1. F2KOW (I212121): r2SCAN+rVV10 largest atomic moment 1.04 μB, magnetisation 0.00 T, lead of parallel spins over the best other order -408.9 meV per magnetic atom
2. PbCoF6 (C2/m): r2SCAN+U largest atomic moment 2.63 μB, magnetisation 0.00 T, lead of parallel spins over the best other order -7.8 meV per magnetic atom
3. AsBeNi4 (P4/nmm): r2SCAN meta-GGA (remark: the magnetic order is undecided) largest atomic moment 0.26 μB, magnetisation 0.00 T, size of the spin polarisation at Fermi level 0.0 %, lead of parallel spins over the best other order -1 meV per magnetic atom
4. B4Fe2Mn10Nb3 (Immm): r2SCAN meta-GGA largest atomic moment 3.90 μB, magnetisation 0.00 T, size of the spin polarisation at Fermi level 0.0 %
5. Br6CuSe2 (P-1): r2SCAN+rVV10 largest atomic moment 0.36 μB, magnetisation 0.00 T, lead of parallel spins over the best other order -18 meV per magnetic atom
6. CoS2Sr (Cmcm): r2SCAN+rVV10 largest atomic moment 2.14 μB, magnetisation 0.00 T, lead of parallel spins over the best other order -219 meV per magnetic atom
7. B2CoO4 (C2/c): r2SCAN+U largest atomic moment 2.62 μB, magnetisation 0.00 T, lead of parallel spins over the best other order -6 meV per magnetic atom
8. F4Fe2MnO2 (P42/mnm): HSE06+D3 largest atomic moment 4.06 μB, magnetisation 0.00 T
9. KCuTi2S4 (R-3m): r2SCAN meta-GGA (remark: the magnetic order is undecided) largest atomic moment 0.70 μB, magnetisation 0.15 T, size of the spin polarisation at Fermi level 63 %, lead of parallel spins over the best other order -1 meV per magnetic atom
10. MnRb2Se2 (Ibam): r2SCAN+rVV10 largest atomic moment 4.19 μB, magnetisation 0.00 T, lead of parallel spins over the best other order -145 meV per magnetic atom
11. Ba4MnO5 (Cmc21): r2SCAN+U largest atomic moment 3.85 μB, magnetisation 0.00 T, lead of parallel spins over the best other order -67 meV per magnetic atom
12. F6NiPd2 (P42/mnm): r2SCAN meta-GGA largest atomic moment 1.67 μB, magnetisation 0.00 T, lead of parallel spins over the best other order -74 meV per magnetic atom